Calculations on nitrogen at an interstitial site in ordered Hf₀.₅Zr₀.₅O₂ (Pc) (M_tot = 1 μ_B at q = +2, M_tot = 0 μ_B at q = +1, metastable state at q = +1) with HSE06 + one-dimensional multiphonon theory (remark: the host also self-traps holes; from an extrapolated curve; such values missed their lab check badly, and real capture can be far faster) yield a σp(T = 300 K) for direct multiphonon capture of a hole at a defect of charge +1 of 6e-16 cm², a σp(T = 150 K) for direct multiphonon capture of a hole at a defect of charge +1 of 2e-16 cm², a σp(T = 450 K) for direct multiphonon capture of a hole at a defect of charge +1 of 9e-16 cm², a Cp (300 K, direct multiphonon capture, defect charge q = +1 before capture) of 4.4e-09 cm³/s and an Ea(σp) near 300 K, q = +1 before capture of 0.03 eV.
With LAK ΔSCF on r2SCAN geometries, we obtain for the O atom (of those within 4 Å) whose 1s level changes most at an O vacancy (charge +2) in amorphous In-Ga oxide (In:Ga = 1:5) (remark: not checked against measurements; a learned potential made the glass; some sites aren't minima in HSE06; most sites include a lasting rearrangement of the glass) a 1σ of the O 1s CLS (N = 38 sites) of 0.64 eV.
With ωB97X-D3(BJ), we obtain for an intermediate of the gas-phase ligand exchange Si(OCH3)4 + SiH3N(CH3)2 → Si(N(CH3)2)(OCH3)3 + SiH3OCH3 (spin multiplicity 1, containing both the breaking and the forming bonds) a r_Si–O (bond formed during the reaction) of 1.89 Å and a bond order (Mayer) of the Si–O bond formed on going from reactants to products of 0.56.
With r2SCAN on HSE06 geometries, we obtain for hydrogen at an interstitial site next to arsenic at the nitrogen position in GaN (charge 0, spin 1/2, about Cs symmetry, nucleus: N with 4 Ga at 1.93 to 1.97 Å, 1.97 Å from the atom with the most spin) (remark: this charge is never the stable one; in a test radical the isotropic part was over 25% off the all-electron value) an isotropic hyperfine parameter A_iso of ¹⁴N of 34.7 MHz and a ¹⁴N anisotropic hyperfine constant b (A∥ = a + 2b) of 2.89 MHz.
Calculations on Mo(acac)3* → Mo(acac)2* + acac* on O-precovered Mo(110) (9.1 O/nm²) (1.75 nm² cell, acac: acetylacetonate) with RPBE//rev-vdW-DF2 (remark: a lower path may have been missed) yield an energy of the activated complex relative to the reactant in the gas phase of 0.67 eV.
With rev-vdW-DF2, we obtain for cyclo[CH(SiH₂)CHCHCHCH]* → (Cp)* + SiH₂* on the Mo/Si-terminated tetragonal MoSi₂(110) surface (remark: not checked against measurements) a reaction energy at infinite separation of the adsorbed species of 0.12 eV.
With r2SCAN molecular dynamics, we obtain for one impact of a neutral 50 eV Ar atom on Si(111), with one CH3 on each top Si atom (incident along the normal, aimed at a point 0.1 Å from the highest Si atom, on a line that passes 0.96 Å from H 2.3 Å above the top and 0.99 Å from H 2.3 Å above the top, slab at 0 K) (remark: one trajectory, not a mean) a largest depth attained by Ar along the inward normal from the uppermost host atom (negative above it) of 0.71 Å, a closest-approach distance r_min of the projectile to any carbon atom of 1.33 Å, a closest-approach distance r_min of the projectile to any hydrogen atom of 1.72 Å, a closest-approach distance r_min of the projectile to any silicon atom of 2.31 Å, a highest recoil energy among the slab's silicon atoms of 15.07 eV and a highest recoil energy among the slab's carbon atoms of 13.58 eV.
Calculations on gadolinium at the titanium position in tetragonal BaTiO₃ (P4mm) with DD-RSH-CAM (remark: the perfect host is probably unstable at 0 K; a further charge may be stable; this method missed its lab check) yield a max. stable charge state q of 1 e and a lowest thermodynamically stable charge state of -1 e.
Calculations on Mo_i in amorphous Y₂O₃ (q = +4, midgap Fermi level, mean over the most stable site in each supercell) with DD-PBE0 on r2SCAN geometries (remark: not checked against measurements; a learned potential made the glass; the glass settled further in some cells) yield a solution energy (atomic Mo reference) of -5.53 eV.
With r2SCAN on r2SCAN+rVV10 geometries, we obtain for an Al atom (bonded to 2 C and Cl, and to F of the surface) of intact adsorbed AlMe2Cl on AlN(0001) with 3/4 ML of F (1 ML = one per top-layer Al atom) (areal coverage of 1.00 per square nanometer) (remark: the slab has an unscreened polarization field; at best metastable, as a reacted form is lower; a bond of the surface opens) a Bader effective charge of aluminum in the ground state of 2.37 e, a q_Bader(Al) with the core hole (hole charge included) of 2.52 e and a screening electrons gained by the adsorbate with the core hole (Bader count, which overstates charge transfer) of 0.20.
With HISS, we obtain for nitrogen at the oxygen position in zircon-type HfSiO₄ (M_tot = 0 μ_B at q = +5, M_tot = 1 μ_B at q = +4, metastable state at q = +4) (remark: it has rearranged away from the named sites; the same atoms are lower as another defect; an unsure charge correction) a total mass-weighted distortion ΔQ (+5/+4) of 10.15 amu^½ Å and a maximum atomic displacement between charge states +5 and +4 of 1.31 Å.
Calculations on an O atom (neighbours Zn at 1.88 Å (which has 3 O), Zn at 1.95 Å (4 O), In at 2.10 Å (3 O); 4.09 Å from the defect) at an O vacancy holding one H (charge 0; as H on metal; the missing O was bonded to 2 In and 1 Zn; nearest metals In at 2.1 Å, Zn at 2.2 Å, In at 2.4 Å, Ga at 3.1 Å and Ga at 3.8 Å) in reduced-density amorphous InGaZnO₄ (ρ = 4.75 g cm⁻³) with r²SCAN (remark: a learned potential made the glass; it may ionize in a larger cell; this form is never the stable one in HSE06) yield a s-channel spin population in the atom's projector augmented-wave sphere of 0.011 electrons and an on-site p spin magnetisation within the PAW radius of 0.070 electrons.
Calculations on the reaction of Sc(OH)₂Br with H₂O to form Sc(OH)₃ and HBr in the gas phase with r2SCAN-D4//ωB97X-D3(BJ) (remark: the same calculation in ωB97M-V missed its lab check on transition metals' reaction enthalpies; a structure keeps a stray imaginary mode) yield an enthalpy change from reactants to products at 298 K of 53.5 kJ/mol.
Calculations on OH2 on S's site in free-standing monolayer 2H-MoS2 with dielectric-dependent range-separated hybrid r2SCAN (remark: the same atoms are lower as another defect; such values missed their lab check) yield an ε(+/2+) − Ev of 0.73 eV, an Ec − ε(+/2+) of 2.03 eV, a vacuum-referenced (+2/+1) charge transition level of -5.93 eV, an ε(0/+) − Ev of 1.00 eV, a donor ionization energy (0/+) of 1.76 eV and a vacuum-referenced (+1/0) charge transition level of -5.66 eV.
Calculations on zirconium at the silicon position next to hafnium at the silicon position in alpha-quartz SiO₂ (lowest-energy configuration for each charge state) with HSE06 (remark: the pair may not be bound; not checked against measurements) yield a relaxation volume in charge state 0 of 42.9 Å3, a strain derivative of the formation energy in charge state 0 under tensile biaxial strain in the (001) plane of -169 meV/%, a strain derivative of the defect formation energy for uniaxial stress along [100] (tensile strain positive), charge state 0, minimum over defect orientations of -119 meV/% and a strain sensitivity of the defect formation energy under [100] uniaxial tensile stress, signed maximum over orientations (q = 0) of -56 meV/%.
With harmonic transition-state theory on rev-vdW-DF2, we obtain for the elementary step Al(Me-amd)I2* → AlI₂* + Me-amd* on the Al-terminated Ni₂Al₃(101̄1) surface (Me-amd: N,N'-dimethylacetamidinate) (remark: this method missed its lab check on barriers; an adsorbate has partly split; only an estimate, as no saddle converged) a decadic logarithm of the forward rate coefficient in s⁻¹ at 200 °C of 1.3, a decadic logarithm of the forward rate coefficient in s⁻¹ at 300 °C of 3.5 and a decadic logarithm of the forward rate coefficient in s⁻¹ at 400 °C of 5.1.
With r2SCAN on HSE06 geometries, we obtain for a nitrogen antisite on the oxygen site next to boron at the silicon position in sinoite (Si₂N₂O) (charge 0, spin 1, about C1 symmetry, nucleus: N with 1 B at 1.56 Å and 2 Si at 1.73 Å, 2.45 Å from the atom with the most spin) an e²Qq/h (¹⁴N) of -1.75 MHz and an integrated spin magnetization in the atom's Voronoi volume of 0.139 electrons.
With ωB97M-V/SMD//B3LYP-D4, we obtain for the first transition state in the aqueous cleavage of the Si-O bond of SiF3-OH by H3PO4 with H3O⁺ (3 further explicit waters, etchant at 1 mol/L, its parts already together, associative path; at this point: Si-O forms) a Si–O(leaving group) Wiberg bond index of 0.80, an intrinsic atomic orbital (IAO) charge on the Si center of 2.06 e, an intrinsic atomic orbital (IAO) charge of the departing oxygen of -0.90 e and a bond order (Wiberg) of the nascent Si–O bond of 0.24.
With r²SCAN, we obtain for Be-doped InAlP₂ (P-4m2, 6.25% of Al sites substituted, 6.8×10²⁰ cm⁻³) (ordered alloy host, periodically repeated neutral impurities of -42m point symmetry, r2SCAN lattice of the dopant-free host) (remark: not checked against measurements) a ⟨dNN⟩ around Be of 2.252 Å, a Be off-center displacement of 0.00 Å and a mean NN distance dNN of the replaced atom (undoped host) of 2.389 Å.
With HSE06-D3(BJ)//r2SCAN+rVV10, we obtain for the reaction O-AlMe2* + H2O → O-AlMe(OH)* + CH4 (co-reactant's ligand exchange; following O-H* + AlMe3 → O-AlMe2* + CH4; the grafted Al is bonded to two O and one OH of the surface) on hydroxylated monoclinic HfO2(001), with 7.6 bridging OH per nm² (1.06 nm² cell) (remark: not checked against measurements) a reactant Ead (negative for exothermic adsorption) of -1.00 eV, an energy of reaction ΔEr (reactants and products both separated) of -1.46 eV, an energy of the separated products relative to the separated reactants for the best site identified of -2.41 eV, an energy change on going from infinitely separated reactants to surface-bound products, before any desorb of -1.73 eV and a desorption energy of the gas-phase product of 0.27 eV.
Calculations on the reaction O-TiBr3* + H2O → O-TiBr2(OH)* + HBr (co-reactant's ligand exchange; following O-H* + TiBr4 → O-TiBr3* + HBr; the grafted Ti is bonded to one O and one OH of the surface) on OH-terminated anatase TiO₂(001) with 4.7 terminal OH groups per nm² (1.28 nm² surface cell) with ωB97M-V//r2SCAN+rVV10 (remark: r2SCAN+rVV10 missed its lab check on barriers; the barrier may be largely the molecule's release from another site; the saddle covers only part of the step; the saddle may be that of another motion) yield an activation barrier, largest rise from a minimum to a saddle of 0.75 eV, a saddle-point energy relative to the separated reactants of -0.15 eV and a maximum uphill energy along the full pathway through desorption, from any state to any later one of 0.93 eV.
Calculations on the gas-phase ion-pair formation e⁻ + SnMe3(OMe) → SnMe2(OMe)⁺ + CH3⁻ + e⁻ with CCSD(T)//ωB97X-D3(BJ) (remark: not checked against measurements) yield a 0 K thermochemical threshold energy of 9.43 eV.
With HSE06, we obtain for fluorine at the oxygen position next to fluorine at the oxygen position in bixbyite Y₂O₃ (charge -1, spin 1/2, about C1 symmetry, nucleus: O with 4 Y at 2.22 to 2.28 Å, 3.97 Å from the atom with the most spin) a smallest-magnitude principal value of the ¹⁷O hyperfine tensor of -10.6 MHz, an intermediate-magnitude principal value of the ¹⁷O hyperfine tensor of -11.0 MHz, a largest-magnitude principal value of the ¹⁷O hyperfine tensor of -21.2 MHz and a core-polarisation term of the isotropic ¹⁷O HFCC of 2.19 MHz.
Calculations on GaN (space group P63mc) doped with 2.7×10²¹ cm⁻³ Zr (6.25% of the Ga sublattice) (regularly spaced neutral dopants, constrained to the pristine r2SCAN cell, no SO coupling) with LAK on r2SCAN geometries (remark: the same calculation in HSE06 missed its lab check; dopant states pin the Fermi level, so the carrier count is an estimate) yield a c-axis electron conductivity mass of the pristine host under equivalent rigid-band n-type doping of 0.481 m_0 and an optical effective mass perpendicular to the c axis (undoped host, rigid bands, same electron concentration) of 0.538 m_0.
With DD-PBE0, we obtain for F_O in amorphous In-Ga oxide (In:Ga = 2:1) (parent site O, CN = 3: Ga (1.90 Å), In (2.03 Å), In (2.18 Å)) (remark: a learned potential made the glass; not checked against measurements; one site in one model) a Fermi level, counted upwards from the conduction band minimum, at which the ion takes two electrons and parts into a neutral O vacancy and a distant ion (charge +1) of 0.64 eV.
With ωB97M-V/SMD//B3LYP-D4 with no outer waters, we obtain for the aqueous species Cr(NH₃)(H₂O)₅²⁺ (OC-6 geometry, quintet) an IAO net charge q(Cr) of 1.28 e, an intrinsic atomic orbital charge on the ammonia ligand of 0.19 e, an average H2O ligand charge (IAO) of 0.11 e, an intrinsic atomic orbital (IAO) charge of the most positive hydrogen of 0.439 e and a Cr spin population of 3.90.
With ωB97M-V/SMD//B3LYP-D4, we obtain for the first transition state in water of acid Si-O bond hydrolysis in SiF₃-OSiH₃, cluster model of SiO₂, with H₃O⁺ (no further explicit waters, etchant at 1 mol/L, associative path; at this point: Si-O forms and H transfer) a Si–O(leaving group) Wiberg bond index of 0.59, an intrinsic atomic orbital (IAO) charge on the Si center of 2.15 e, an intrinsic atomic orbital (IAO) charge of the departing oxygen of -0.82 e and a bond order (Wiberg) of the nascent Si–O bond of 0.15.
With binary-encounter-Bethe (BEB) theory on Hartree-Fock orbitals with an ωB97M-V threshold, we obtain for gaseous S(OiPr)2 (name: diisopropoxosulfur) (remark: not checked against measurements) a total electron-impact ionization cross section at 70 eV of 21.4 Å², a total electron-impact ionization cross section at 100 eV of 21.2 Å², a total electron-impact ionization cross section at 200 eV of 17.1 Å², a total electron-impact ionization cross section at 500 eV of 10.2 Å² and a total electron-impact ionization cross section at 1000 eV of 6.19 Å².
Calculations on the reaction Si-CH3 + HBr → Si-Br + CH4 of one molecule with one Si-CH3 bond in amorphous organosilicate dielectric (SiCOH) containing one -CH3 group per silicon atom (simulated as Si₂₂C₂₂O₃₃H₆₆) (one bond chosen as typical, d = 1.84 Å, attacked Si: O 1.63/1.63/1.63 Å, C 1.84 Å, leaving C: 3 H + 1 Si, at 111/111/111° to the bond) with r2SCAN on r2SCAN+rVV10 geometries (remark: not checked against measurements; the glass is a bond-switching model) yield an initial-state energy (molecule next to the bond) referenced to the free gas and the bare glass of 0.14 eV.
With harmonic transition-state theory on rev-vdW-DF2, we obtain for Ir(CH₂CHCH₂)(CO)₃* → Ir(CO)₃* + CH₂CHCH₂* on NH/Ir(211) (NH precoverage = 7.7 nm⁻²) (surface cell area 1.82 nm²) (remark: this method missed its lab check on clean surfaces' barriers; the barrier may be far too high, as the path may not begin at the reactant's lowest pose; may be too fast, as any rise to the separated fragments isn't counted) a common logarithm of the reaction probability per surface collision from the gas phase at 300 °C, layer blocking not included of 0.0.
With TASK, we obtain for an Al vacancy near the interface of SiO₂ deposited on the polar faces of Al₀.₂₅Ga₀.₇₅N (5.9 Å into the Al₀.₂₅Ga₀.₇₅N from interface 1, the metal face, (0001), of Al₀.₂₅Ga₀.₇₅N against SiO₂, site bonded to 4 N) (remark: one site in one model; one charge is only metastable; the defect moves or rebonds away from this site; includes a wider rearrangement of the stack; not converged with the cell's size; an unsure charge correction; the same calculation in HSE06 missed its lab check) a trap energy ET − EV for the +4/+3 transition, with respect to the Al₀.₂₅Ga₀.₇₅N valence band of -0.36 eV.
Calculations on an F atom (in C4F5; bonded to C; F-C 1.37 Å; one of 3 alike) of reacted hexafluorobutadiene (split into C4F5 (on N) and F (on Si)) on amorphous Si3N4 with 4.3 NH2 and 4.3 NH per nm² (coverage 0.86 per nm²) with PBEsol ΔSCF on r2SCAN+rVV10 geometries (remark: not checked against measurements; one small patch, and a learned potential made the glass; the surface is metastable, as it has a lower form; other products may be lower; less sure, as electrons probably drifted into a level that the hole pulls down) yield a core-level F 1s binding-energy shift (relative to F bonded to C in gaseous C4F6, a weighted mean over 6 such atoms) of -3.10 eV.